Calculations on MnAlSi (P4/nmm) with DFT (PBEsol) yield a net magnetic moment μ of 0.5 μ_B/atom.
With DFT (PBE), we obtain for Heusler Co2FeGe (Fm-3m) a volume of 12 Å³ per atom.
With r2SCAN meta-GGA, we obtain for potassium aluminium tetrafluoride (I-4m2) an enthalpy of formation of -3.5 eV atom⁻¹.
With r2SCAN+D3(BJ), we obtain for a freestanding sheet of gallium monosulfide (2L, θ = 180°, S-over-hollow registry) an interlayer binding energy Eb of the two sheets of 0.257 J/m^2.
With HSE06 hybrid DFT, we obtain for a freestanding sheet of MoSeTe (2L, θ = 180°, Se atop Te) a computed bandgap of 1.2 eV.
Calculations on RbKCl2 (P4/mmm) (2 + 2 superlattice) with RPBE yield a bulk elastic modulus of 15 GPa. Experiment gives K0.5Rb0.5Cl (alloy, rock salt, Fm-3m) a bulk modulus of 16.9 GPa (300 K, adiabatic, from single-crystal constants, resonance).
With PBE+D3(BJ), we obtain for SiGeS4 (Pbcm) (m/n superlattice, m = 2, n = 2) a volume of 25 Å³ per atom.
With GFN1-xTB (tight binding), we obtain for Mo2W2S4Se3Te (Pm) (m/n superlattice, m = 1, n = 1) (remark: doubtful: it relaxed to a cell whose proportions differ from the given one's by over 8%) an electron effective mass of 0.77 m₀.